Simulation summary

Compound & Space group & System & Method & Remark & Energy relative to the Amm2 ordering with 42% unlike pairs [meV atom⁻¹] \\
\hline
monoclinic As$_5$In$_8$P$_3$ & Pm & 42% unlike-species pairs, Pm ordering & LAK & doubtful: it includes the strain energy of another functional's geometry & 0.023 \\